Simulation summary

a-InGaZnO4 model prepared by cooling at 270 K/ps, O atom (neighbours Zn at 1.87 Å (which has 4 O), Zn at 1.94 Å (5 O), Zn at 2.01 Å (5 O), Ga at 2.06 Å (4 O); 3.72 Å from the defect) at interstitial H (charge -1; as H on metal; nearest metals Ga at 1.7 Å, In at 2.3 Å, Ga at 2.5 Å, Ga at 2.6 Å and Zn at 3.1 Å) by LAK on r2SCAN geometries (remark: such values missed their lab check; a learned potential made the glass; usually not the lowest form at this charge) → ¹⁷O NMR quadrupolar coupling parameter C_Q -1.86 MHz, quadrupolar asymmetry 0.32